Calculated properties

Y6As5Bi in C2/m, (010) surface plane, 18.6 Å film
functional: BEEF-vdW
work function: 3.89 eV

TaCoTe2 in P21/c, sheet, 2 layers
functional: r²SCAN+rVV10
work function: 4.53 eV

Hf6CN5 in Cmmm, (010) surface plane, 13.6 Å film
functional: TASK
work function: 1.07 eV

TaPt5 in Cmmm, (010) surface plane, 11.8 Å film
functional: HSE12
work function: 4.84 eV

Ta2WN3 in P-6m2, (11-20) surface plane, 4.4 Å film
functional: r2SCAN
work function: 4.17 eV

La4Pd2Ag5 in P2/m, (100) surface plane, 7.4 Å film
functional: HISS
work function: 3.72 eV

WTi2O6 in P-31m, (10-10) surface, 8.6 Å film
functional: PBEsol
work function: 3.32 eV

Sc2In2GaN5 in C2/m, (100) surface, 4.6 Å film
functional: r2SCAN
remark: doubtful
work function: 4.84 eV

Ag7Al3 in Pmm2, (110) surface, 4.7 Å film
functional: PBEsol
work function: 4.51 eV

ScAuIn in P-6m2, (11-20) surface plane, 4.7 Å film
functional: r2SCAN
work function: 4.08 eV

TiNbAlN in P-6m2, (11-20) surface plane, 7.5 Å film
functional: r2SCAN
work function: 3.38 eV

Sc2PtPd, (110)-cut slab, about 9 Å thick
functional: HSE06
work function: 3.64 eV